Within ωB97X-D3(BJ), gaseous Hf(NHMe)(NMe2)3⁺ (doublet, cation of: tris(dimethylamido)(methylamido)hafnium) is found to have a shortest center-to-ligand Hf-N distance of 2.002 Å, a center-to-ligand d$_{max}$(Hf–N) of 2.251 Å, a minimum bond angle θ(N–Hf–N) of 100 degrees and a largest ∠N–Hf–N of 115 degrees.